Computed values

With PBE, we obtain for SnCSi<sub>4</sub> (space group P1) (remark: doubtful: it includes the strain energy of another functional's geometry) a ΔE<sub>mix</sub> vs. Cm SnSi<sub>2</sub> and Cm CSi<sub>2</sub> of 50.01 meV/atom.